{"formula": "Ca2Zn2PS2Cl", "sg": "Imm2", "xc": "r²SCAN", "remark": "doubtful: the cell and its end members may not have kept one structure", "mixing energy relative to Ca4PS2Cl and Zn4PS2Cl in the I4/mmm structure [meV per atom]": 42.43}